With LDA, we obtain for NbW<sub>3</sub>Rh<sub>4</sub>Ni<sub>8</sub> (space group I4/mmm) a calculated E<sub>gap</sub> of 0.00 eV.
Calculations on Rh2In2Sn (space group P4/mbm) with HSE06 yield a calculated E<sub>gap</sub> of 0.00 eV.
With HSEsol, we obtain for an ultrathin sheet of NbPtS<sub>2</sub>Se<sub>2</sub> (space group Pm) (5 ML) a calculated E<sub>gap</sub> of 0.00 eV.
With HISS+SOC, we obtain for CdSnZn<sub>2</sub>Te<sub>4</sub>(100) (space group I-4) (13.0-Å-thick slab) (remark: doubtful: the cells may differ in a second way, such as a distortion that only some of them made, so their differences needn't come from the stated change) a calculated E<sub>gap</sub> of 1.42 eV.
Calculations on Pd5AgZn4 (space group P4/mmm) with HSEsol yield a calculated E<sub>gap</sub> of 0.00 eV.
With HISS, we obtain for elpasolite Rb<sub>2</sub>NaCrF<sub>6</sub> a calculated E<sub>gap</sub> of 7.37 eV.
With HSE06, we obtain for the (100) surface of Sc5AsSe5 (space group C2/m) (17.1 Å film) a calculated E<sub>gap</sub> of 0.00 eV.
Calculations on a (101)-cut slab of PtIn<sub>2</sub> (approximately 11 Å thick, with Al on the outermost In sites) with HSE06 yield a calculated E<sub>gap</sub> of 0.00 eV.
With r2SCAN, we obtain for the (10-10) surface of Pt3Pd2Cu (space group P-3m1) (9.4 Å film) a calculated E<sub>gap</sub> of 0.00 eV.
With LDA, we obtain for Ti<sub>2</sub>Al (space group P-62m) a calculated E<sub>gap</sub> of 0.00 eV.
Calculations on SrMnSi(100) (space group P4/nmm) (3.9-Å-thick slab) with LDA yield a calculated E<sub>gap</sub> of 0.00 eV.
With EV93, we obtain for Rh2CoCu2Al5 (space group Amm2) a calculated E<sub>gap</sub> of 0.00 eV.
Calculations on ordered Cd<sub>0.6</sub>Zn<sub>0.4</sub>Se<sub>0.2</sub>Te<sub>0.8</sub>(100) (space group I-4m2) (4.4-Å-thick slab) with r2SCAN yield a calculated E<sub>gap</sub> of 1.97 eV.
With r2SCAN+D3(BJ), we obtain for Ti<sub>2</sub>PdN(11-20) (space group R-3m) (5.9-Å-thick slab) a calculated E<sub>gap</sub> of 0.00 eV.
With BEEF-vdW, we obtain for ordered SrMg<sub>0.8</sub>Zn<sub>0.2</sub>(101) (space group P4/mmm) (15.9-Å-thick slab) a calculated E<sub>gap</sub> of 0.00 eV.
With HSE06, we obtain for Ta<sub>8</sub>Ru(100) (space group I4/mmm) (9.7-Å-thick slab) a calculated E<sub>gap</sub> of 0.00 eV.